Simulation summary

pristine TiN(100), reaction NiCp2 → Ni(C5H5)* + C5H5* (NiCp2 = bis(cyclopentadienyl)nickel), 1.16 nm² cell, gas at 10 Pa; transition-state theory on rev-vdW-DF2//r2SCAN+rVV10 (remark: this method missed its lab check on sticking probabilities; from a constrained structure, not a true saddle; with estimated vibrations); log10(k_rev/s⁻¹) at 250 °C -2.2; log10 of the reaction probability per surface collision at 250 °C 0.0